crystal & case & functional & remark & overall activation energy (maximum energy rise from any state to any later state, desorption included) [eV] \\
\hline
α-cristobalite SiO2(101) with 4.9 single silanols per nm² & etch step (*O)SnF3 + HF(g) + H2O(g) → *OH + H2O(g) + SnF4(g) (HF breaking the last Sn-O back bond, with H2O as the proton's relay; once the site has reacted with 2 HF; Sn in place of the reacting Si atom; the site also has a dative bond to *OH), 1.63 nm² cell & rev-vdW-DF2//r²SCAN+rVV10 & r2SCAN+rVV10 missed its lab check on barriers; a barrierless path may exist; a better way to the gas may need less; a higher saddle may lie on the way; a lower adsorbed state, with the proton already passed, may exist; a proton is already shared or passed in the adsorbed state; other bonds change too; the saddle covers only a later part of the step & 2.52 \\
Cl-terminated Si(100)-(2×1) (one Cl per dimer atom) & etch step (*Si)2(*SiCl)Si• + CF3I(g) → (*Si)2(*SiCl)SiI + CF3(g) (the dangling bond taking I from CF3I), 1.18 nm² surface cell & RPBE//r²SCAN+rVV10 & r2SCAN+rVV10 missed its lab check on barriers; no saddle was found; semilocal DFT tends to lower or remove radicals' barriers & 0.00 \\